Nb2NiAs (001) [P21/m, monoclinic], without spin polarization by r²SCAN => electron work function 3.39 eV
VMn2B4 (110) [Immm, orthorhombic] by r²SCAN => electron work function 4.72 eV
V3Zn [Pm-3n], (210) surface by r²SCAN => electron work function 4.22 eV
NbPd7 [Cmmm], (021) surface by r²SCAN => electron work function 4.92 eV